DFT results

Crystal & Space group & Functional & Remark & m$_e$* [m₀] \\
\hline
Sr2Ca2Zn2BiAs3 & Cm & DFT (PBEsol) & doubtful: the gap is so narrow that the bands may be inverted & 0.29 \\
cubic BaRa$_3$F$_8$ (barium radium fluoride) & Pm-3m & r²SCAN-L & - & 0.47 \\
tetragonal GaVO$_4$ (gallium vanadium oxide) & I4$_1$/a & r²SCAN+D3(BJ) & doubtful: it relaxed to a cell whose proportions differ from the given one's by over 8% & 2.01 \\
Sr2OBr2 & Ibam & DFT-LDA & - & 0.32 \\
tetragonal K$_2$ScH$_5$ (potassium scandium hydride) & P4/mmm & vdW-DF3-opt1 & doubtful & 1.06 \\
cubic CaIn$_2$O$_4$ (calcium indium oxide) & Fd-3m & r2SCAN meta-GGA & - & 0.32 \\
orthorhombic ordered HgS$_{0.4}$Se$_{0.6}$ & Imm2 & mBJ & doubtful: the gap is so narrow that the bands may be inverted & 0.03 \\
tetragonal Ag$_2$ZnCl$_4$ (silver zinc chloride) & I-42m & DFT (PBEsol) & - & 0.36 \\
CsCdHgGaSe4 & C2 & SCAN+rVV10 & - & 0.22 \\
tetragonal CsKNa$_2$Te$_2$ (cesium potassium sodium telluride) & P4mm & DFT (PBEsol) & - & 0.22 \\
rhombohedral ThOsH$_6$ (thorium osmium hydride) & R-3m & AK13 & doubtful & 3.51 \\
trigonal Cs$_2$LiRhBr$_6$ (cesium lithium rhodium bromide) & P-3m1 & MN15-L & - & 1.19 \\
tetragonal AlIn$_4$PSb$_4$ & I-4m2 & r2SCAN meta-GGA & - & 0.03 \\
Ga2TaAsO8 & Cmmm & DFT (PBEsol) & - & 0.55 \\
monoclinic Sr$_3$Ba$_3$P$_3$ICl$_2$ & Cm & r2SCAN meta-GGA & doubtful & 0.49 \\
monoclinic Ga$_4$In$_2$TeS$_3$Se$_2$ & Cm & r²SCAN+D3(BJ) & - & 0.29 \\
tetragonal Ba$_2$Lu$_2$O$_5$ (barium lutetium oxide) & P4/mmm & SCAN+rVV10 & - & 0.67 \\
trigonal Zn$_3$Pb$_3$Se$_5$Te & P3m1 & r²SCAN+rVV10 & - & 0.82 \\
monoclinic Hf$_2$SnSiO$_8$ & C2/m & r2SCAN meta-GGA & - & 0.42 \\
triclinic Ga$_2$AgLiSe$_3$Te & P1 & DFT (PBEsol) & - & 0.13 \\
Ga4AlP5 & I-4m2 & r2SCAN meta-GGA & doubtful & 0.34 \\
tetragonal Zn$_2$GeSiP$_4$ & I-42m & TM & - & 0.20 \\
rhombohedral TaLi$_3$S$_3$Te & R3m & r2SCAN meta-GGA & doubtful & 1.79 \\
orthorhombic Al$_4$PAs$_2$Sb & Pmm2 & DFT (PBEsol) & - & 0.27 \\
cubic intermetallic ScRhZn$_4$ & F-43m & TASK & - & 1.36 \\
monoclinic Sr$_2$CaWO$_6$ (strontium calcium tungsten oxide) & C2/m & HSE06 hybrid DFT & - & 0.95 \\
monoclinic ScNbO$_4$ (scandium niobium oxide) & P2$_1$/c & r2SCAN meta-GGA & doubtful & 0.72 \\
monoclinic Na$_2$Li$_2$TiO$_4$ (sodium lithium titanium oxide) & C2/m & r²SCAN+D3(BJ)-ATM & doubtful & 1.90 \\
CuScGeS4 & I-4 & DFT-LDA & - & 0.99 \\
LuSc3N4 & P-6m2 & HSE06 hybrid DFT & - & 0.38 \\
tetragonal CuLiNaPS$_4$ & I-4 & TASK & - & 1.48 \\
orthorhombic ordered Sc$_{0.4}$Ga$_{0.6}$N & Imm2 & optB88-vdW & doubtful & 0.81 \\